First-principles data

We ran r2SCAN with HSE06 band edges on the gallium antimonide (110)–cobalt monosilicide interface (remark: this method failed a lab check: a barrier's change between two contacts on one III–V crystal; this method failed a lab check: a barrier's change between two nitrides or other such compounds on Si or Ge) and found that its electron barrier is 0.251 eV and its hole barrier is 0.286 eV. We ran r2SCAN+rVV10 with HSE06 band edges on a tantalum hemicarbide (0001)/aluminum nitride (11-20) Schottky contact, fit 4 (remark: this method failed a lab check: a barrier's change between two metals on one substrate) and found that its electron barrier is 2.22 eV and its hole barrier is 3.43 eV. When the gallium phosphide (001)–platinum silicide interface is calculated with r2SCAN with HSE06 band edges (remark: this method failed a lab check: a barrier's change between two contacts on one III–V crystal; this method failed a lab check: a barrier's change between two nitrides or other such compounds on Si or Ge), the electron barrier is 1.44 eV and the hole barrier is 0.796 eV. When a Hf5Si3 (0001)/aluminum nitride (10-10) Schottky contact, fit 2 is calculated with r2SCAN+rVV10 with HSE06 band edges (remark: this method failed a lab check: a barrier's change between two metals on one substrate), the electron barrier is 2.11 eV and the hole barrier is 3.53 eV.